Simulation summary

The (0 1 0) surface plane of TiSnO4 (Cmmm, No. 65) (13.3 Å film) was studied in r²SCAN (remark: doubtful: it includes the strain energy of another functional's geometry), where its surface energy equals 0.96 J/m². The (0 1 0) surface plane of tantalum(V) oxide (Cmmm, No. 65) (6.5 Å film) was studied in revPBE (remark: doubtful: it includes the strain energy of another functional's geometry), where its surface energy equals 0.40 J/m².